Formula	Symmetry	Method	Result
Sc4TeS2	Cmcm, No. 63	r²SCAN	electron occupation of the 3d subshell per scandium atom 2.1; occupied Sc 3d band center relative to the Fermi level -2.48 eV; electron occupation of the 5s subshell per tellurium atom 1.7; occupied Te 5s band center relative to the Fermi level -13.01 eV; electron occupation of the 5p subshell per tellurium atom 4.6; occupied Te 5p band center relative to the Fermi level -4.71 eV
ScTaFeRu	P4mm	r²SCAN	electron occupation of the 4d subshell per ruthenium atom 7.4; occupied Ru 4d band center relative to the Fermi level -2.74 eV
Mn2Ni5Al	Fmmm, No. 69	r²SCAN	electron occupation of the 3d subshell per manganese atom 5.6; occupied Mn 3d band center relative to the Fermi level -3.02 eV; electron occupation of the 3d subshell per nickel atom 8.9; occupied Ni 3d band center relative to the Fermi level -1.93 eV; electron occupation of the 3p subshell per aluminum atom 2.6; occupied Al 3p band center relative to the Fermi level -4.07 eV
Nb14WMn	P4/mmm, No. 123	r²SCAN	electron occupation of the 4d subshell per niobium atom 4.3; occupied Nb 4d band center relative to the Fermi level -1.76 eV; electron occupation of the 5d subshell per tungsten atom 4.9; occupied W 5d band center relative to the Fermi level -2.00 eV; electron occupation of the 3d subshell per manganese atom 5.5; occupied Mn 3d band center relative to the Fermi level -2.80 eV
BiCmS3	Pnma, No. 62	r²SCAN	electron occupation of the 6s subshell per bismuth atom 1.9; mean energy of the filled bismuth 6s states measured from the valence band edge -10.09 eV; electron occupation of the 6p subshell per bismuth atom 2.1; per-atom curium 6d orbital population (occupied states) 1.9; per-atom curium 5f orbital population (occupied states) 7.1; occupied Cm 5f band center relative to the VBM -2.35 eV
Ba3SiO3(PO4)(OH)	C2, No. 5	r²SCAN	electron occupation of the 3p subshell per phosphorus atom 1.0; mean energy of the filled phosphorus 3p states measured from the valence band edge -4.64 eV; electron occupation of the 2p subshell per oxygen atom 5.2; mean energy of the filled oxygen 2p states measured from the valence band edge -2.14 eV
CaMgAu4Zn2	R-3m	r²SCAN	electron occupation of the 5d subshell per gold atom 9.8; occupied Au 5d band center relative to the Fermi level -4.86 eV; electron occupation of the 3d subshell per zinc atom 10; occupied Zn 3d band center relative to the Fermi level -7.62 eV
Sc7Pt2S2	Imm2, No. 44	r²SCAN	electron occupation of the 3d subshell per scandium atom 1.9; occupied Sc 3d band center relative to the Fermi level -2.05 eV; electron occupation of the 5d subshell per platinum atom 8.9; occupied Pt 5d band center relative to the Fermi level -4.05 eV; electron occupation of the 3p subshell per sulfur atom 4.8; occupied S 3p band center relative to the Fermi level -5.26 eV
LaTcSiN	P4/nmm	r²SCAN	electron occupation of the 5d subshell per lanthanum atom 1.6; occupied La 5d band center relative to the Fermi level -3.36 eV; electron occupation of the 4f subshell per lanthanum atom 0.2; occupied La 4f band center relative to the Fermi level -2.59 eV; electron occupation of the 4d subshell per technetium atom 6.2; occupied Tc 4d band center relative to the Fermi level -2.51 eV
Ba8RhAu2Sn	P2/m	r²SCAN	electron occupation of the 5p subshell per barium atom 6.0; occupied Ba 5p band center relative to the Fermi level -14.40 eV; electron occupation of the 4d subshell per rhodium atom 9.1; occupied Rh 4d band center relative to the Fermi level -1.86 eV; electron occupation of the 5d subshell per gold atom 9.9; occupied Au 5d band center relative to the Fermi level -4.78 eV
Na2CeGeTe4	P2/m, No. 10	r2SCAN+rVV10	electron occupation of the 5d subshell per cerium atom 2.2; electron occupation of the 4f subshell per cerium atom 1.1; mean energy of the filled cerium 4f states measured from the valence band edge -0.84 eV; electron occupation of the 4s subshell per germanium atom 1.9; mean energy of the filled germanium 4s states measured from the valence band edge -6.67 eV; electron occupation of the 4p subshell per germanium atom 2.0
Zr2AgZn	P4/mmm, No. 123	r²SCAN	electron occupation of the 4d subshell per zirconium atom 3.4; occupied Zr 4d band center relative to the Fermi level -1.50 eV; electron occupation of the 4d subshell per silver atom 9.7; occupied Ag 4d band center relative to the Fermi level -5.20 eV; electron occupation of the 3d subshell per zinc atom 9.9; occupied Zn 3d band center relative to the Fermi level -7.03 eV
Mg2Pt4Cu3	C2/m	r²SCAN	electron occupation of the 5d subshell per platinum atom 9.3; occupied Pt 5d band center relative to the Fermi level -3.21 eV; electron occupation of the 3d subshell per copper atom 9.8; occupied Cu 3d band center relative to the Fermi level -2.60 eV
YbMg2Cu9	P63/mmc, No. 194	r²SCAN	electron occupation of the 5d subshell per ytterbium atom 2.3; occupied Yb 5d band center relative to the Fermi level -3.59 eV; electron occupation of the 4f subshell per ytterbium atom 13.7; occupied Yb 4f band center relative to the Fermi level -0.36 eV; electron occupation of the 3d subshell per copper atom 9.8; occupied Cu 3d band center relative to the Fermi level -3.22 eV
La6Ru3Ag	P21/m	r²SCAN	electron occupation of the 5d subshell per lanthanum atom 2.1; occupied La 5d band center relative to the Fermi level -1.79 eV; electron occupation of the 4f subshell per lanthanum atom 0.2; occupied La 4f band center relative to the Fermi level -1.68 eV; electron occupation of the 4d subshell per ruthenium atom 7.4; occupied Ru 4d band center relative to the Fermi level -1.91 eV
YBiPdSe3	Cmcm, No. 63	r2SCAN+rVV10	electron occupation of the 4d subshell per yttrium atom 1.9; electron occupation of the 6s subshell per bismuth atom 1.9; occupied Bi 6s band center relative to the Fermi level -11.31 eV; electron occupation of the 6p subshell per bismuth atom 2.4; electron occupation of the 4d subshell per palladium atom 9.1; occupied Pd 4d band center relative to the Fermi level -3.46 eV
MgV4O8	Cm	r2SCAN+U	electron occupation of the 3d subshell per vanadium atom 3.0; mean energy of the filled vanadium 3d states measured from the valence band edge -3.39 eV; electron occupation of the 2p subshell per oxygen atom 5.0; mean energy of the filled oxygen 2p states measured from the valence band edge -4.68 eV
RbKSn2Bi2	P3m1, No. 156	r2SCAN+rVV10	electron occupation of the 5p subshell per tin atom 2.6; mean energy of the filled tin 5p states measured from the valence band edge -2.25 eV; electron occupation of the 6s subshell per bismuth atom 1.7; mean energy of the filled bismuth 6s states measured from the valence band edge -11.01 eV; electron occupation of the 6p subshell per bismuth atom 3.6; mean energy of the filled bismuth 6p states measured from the valence band edge -2.45 eV
LaAg6Al2	P4/mmm	r²SCAN	electron occupation of the 3p subshell per aluminum atom 2.5; occupied Al 3p band center relative to the Fermi level -2.42 eV
Ba2Au2Ge	C2/m, No. 12	r²SCAN	electron occupation of the 4p subshell per germanium atom 3.7; occupied Ge 4p band center relative to the Fermi level -1.91 eV
Ti2Co2PdAl5	P4/mbm, No. 127	r²SCAN	electron occupation of the 3d subshell per titanium atom 2.9; occupied Ti 3d band center relative to the Fermi level -1.85 eV; electron occupation of the 3d subshell per cobalt atom 8.0; occupied Co 3d band center relative to the Fermi level -1.89 eV; electron occupation of the 4d subshell per palladium atom 9.3; occupied Pd 4d band center relative to the Fermi level -3.78 eV
TiPd2Au2	P21/m	r²SCAN	electron occupation of the 3d subshell per titanium atom 2.7; occupied Ti 3d band center relative to the Fermi level -2.23 eV; electron occupation of the 4d subshell per palladium atom 9.3; occupied Pd 4d band center relative to the Fermi level -2.91 eV; electron occupation of the 5d subshell per gold atom 9.6; occupied Au 5d band center relative to the Fermi level -4.79 eV
Ca2GaVO6	P21/c, No. 14	r²SCAN	electron occupation of the 2p subshell per oxygen atom 5.0; mean energy of the filled oxygen 2p states measured from the valence band edge -2.00 eV
U6Co12Ge4C	Im-3m, No. 229	r²SCAN	electron occupation of the 6d subshell per uranium atom 3.2; electron occupation of the 5f subshell per uranium atom 2.8; occupied U 5f band center relative to the Fermi level -1.36 eV; electron occupation of the 3d subshell per cobalt atom 7.8; occupied Co 3d band center relative to the Fermi level -2.43 eV; electron occupation of the 4s subshell per germanium atom 1.2
AgGaAl6	P4/mmm	r²SCAN	electron occupation of the 3p subshell per aluminum atom 2.1; occupied Al 3p band center relative to the Fermi level -4.38 eV
C8H16HgMnN12S8	I-4, No. 82	r2SCAN+rVV10	electron occupation of the 2p subshell per nitrogen atom 4.0; mean energy of the filled nitrogen 2p states measured from the valence band edge -5.53 eV; electron occupation of the 1s subshell per hydrogen atom 0.5; mean energy of the filled hydrogen 1s states measured from the valence band edge -8.55 eV; electron occupation of the 3p subshell per sulfur atom 4.4; mean energy of the filled sulfur 3p states measured from the valence band edge -2.21 eV
CaPdIn3	Pnma, No. 62	r²SCAN	electron occupation of the 4d subshell per palladium atom 9.4; occupied Pd 4d band center relative to the Fermi level -3.42 eV; electron occupation of the 5s subshell per indium atom 1.2; occupied In 5s band center relative to the Fermi level -5.57 eV; electron occupation of the 5p subshell per indium atom 2.2; occupied In 5p band center relative to the Fermi level -2.84 eV
HfCoAl	P-62m	r²SCAN	electron occupation of the 5d subshell per hafnium atom 3.1; occupied Hf 5d band center relative to the Fermi level -2.36 eV; electron occupation of the 3d subshell per cobalt atom 7.9; occupied Co 3d band center relative to the Fermi level -1.96 eV; electron occupation of the 3p subshell per aluminum atom 2.4; occupied Al 3p band center relative to the Fermi level -3.05 eV
Ag5In2Sn	I4/mmm, No. 139	r²SCAN	electron occupation of the 4d subshell per silver atom 9.8; occupied Ag 4d band center relative to the Fermi level -5.23 eV; electron occupation of the 5s subshell per indium atom 1.3; occupied In 5s band center relative to the Fermi level -5.87 eV; electron occupation of the 5p subshell per indium atom 2.4; occupied In 5p band center relative to the Fermi level -3.64 eV
CaLa2PdPt2Sn3	Amm2, No. 38	r²SCAN	electron occupation of the 5d subshell per lanthanum atom 2.2; occupied La 5d band center relative to the Fermi level -2.66 eV; electron occupation of the 4f subshell per lanthanum atom 0.2; occupied La 4f band center relative to the Fermi level -2.04 eV; electron occupation of the 4d subshell per palladium atom 9.3; occupied Pd 4d band center relative to the Fermi level -3.49 eV
SrHf(PO4)2	C2/c	r²SCAN	electron occupation of the 5d subshell per hafnium atom 1.7; mean energy of the filled hafnium 5d states measured from the valence band edge -3.96 eV; electron occupation of the 3p subshell per phosphorus atom 1.0; mean energy of the filled phosphorus 3p states measured from the valence band edge -4.77 eV; electron occupation of the 2p subshell per oxygen atom 5.0; mean energy of the filled oxygen 2p states measured from the valence band edge -2.50 eV
Tl3UPu2Te6	C2/m, No. 12	r2SCAN+rVV10	electron occupation of the 6d subshell per plutonium atom 2.1; electron occupation of the 5f subshell per plutonium atom 5.4; mean energy of the filled plutonium 5f states measured from the valence band edge -1.13 eV; electron occupation of the 5s subshell per tellurium atom 1.6; mean energy of the filled tellurium 5s states measured from the valence band edge -11.01 eV; electron occupation of the 5p subshell per tellurium atom 4.3